DFT results

Task: estimate the HSE06 result for Mg6CdZnO8 (space group Fm-3m).
Answer: ΔE_f -2.3 eV atom⁻¹

Q: What does r²SCAN give for MoReIr2 (space group Pmm2)?
A: The ΔE_f is -0.4 eV atom⁻¹.

Task: estimate the r²SCAN result for CmHf16V(CN2)9N18 (space group P3).
Answer: ΔE_f -1.2 eV atom⁻¹

Q: What does r²SCAN give for Rb3VSe4 (space group I-43m)?
A: The ΔE_f is -1.2 eV atom⁻¹.

Q: What does r2SCAN+rVV10 give for Ba3Sc4O9 (space group R-3)?
A: The ΔE_f is -3.6 eV atom⁻¹.

Task: estimate the r2SCAN+rVV10 result for rocksalt thorium nitride.
Answer: ΔE_f -1.8 eV atom⁻¹
Measurements on it find a formation enthalpy of -391.2 kJ/mol (298 K).

Q: What does r²SCAN give for AgInI2 (space group I4/mcm)?
A: The ΔE_f is -0.4 eV atom⁻¹.

Task: estimate the r²SCAN result for Y3Ag2In (space group P-3m1).
Answer: ΔE_f -0.4 eV atom⁻¹

Task: estimate the r²SCAN result for CsSb2O4(PO4) (space group C2/m).
Answer: ΔE_f -1.9 eV atom⁻¹

Task: estimate the r²SCAN result for cubic inverse perovskite Ba3SbN.
Answer: ΔE_f -1.0 eV atom⁻¹

Task: estimate the r²SCAN result for Sc7Zr11HgB34Bi (space group P3m1).
Answer: ΔE_f -1.0 eV atom⁻¹

Q: What does r²SCAN give for TlY3F10 (space group Fm-3m)?
A: The ΔE_f is -4.1 eV atom⁻¹.